DFT results

Nd2RhSi3 (P6/mmm) | DFT (r2SCAN) (remark: metallic, and in good metals electrons carry most of the heat) | electronic part of the thermal conductivity at 300 K derived from the electrical resistivity via the W–F law 16 W/m·K | bulk-to-shear modulus ratio 1.60 | speed of sound (longitudinal) 5.50 km/s | shear-wave speed c_s 3.21 km/s | mean sound speed 3.56 km/s | T_Debye 386 K | glass limit of κ_lat 0.88 W/m·K
IrLa2Sn (P21/m) | DFT (r2SCAN) | ε_2^inter(0.5 eV) 52 | ε_2^inter(0.75 eV) 44 | ε_2^inter(1 eV) 33 | ε_2^inter(1.25 eV) 25 | ε_2^inter(1.5 eV) 19 | ε_2^inter(2 eV) 11
Sc3Sb (Pmmn) | DFT (r2SCAN) | maximum ρλ over the transport axes 62.6 ×10⁻¹⁶ Ω m²
Cu2Mg3Rh (P4/mmm) | DFT (r2SCAN) | first-neighbor distance r(Mg–Rh) 2.66 Å | first-neighbor distance r(Mg–Cu) 2.71 Å